First-principles data

Crystal	Symmetry	Case	Method	Remark	Activation energy for migration along [010] neglecting zero-point energy [eV]	Em along [010] (incl. r2SCAN ZPE) [eV]
orthorhombic MoN	Pnma	Sᵢ migration, in its equilibrium configuration S kicks out a host N atom and occupies its site	PBEsol on rescaled r2SCAN geometries	not checked against measurements; the small cell strains the interstitial, raising its energy; the barrier along one axis is at rougher settings; a lower path may have been missed	4.60	4.58